DFT results

DFT-PBEsol predicts that the band of the bend of OH bonded to Si (mixed with the Si-O stretch of OH bonded to Si; the lower in wavenumber of 2 such; one mode per cell) at the reacting site after the step O-H* + SiMe3(OMe) → O-SiMe2(OMe)* + CH4 on (101) surface of α-cristobalite SiO2 with 4.9 Q³ silanols/nm² (in-plane cell area of 1.6 nm²) (remark: such values missed their lab check in r2SCAN+rVV10; the product may have lower forms) has a harmonic wavenumber of 879 cm-1.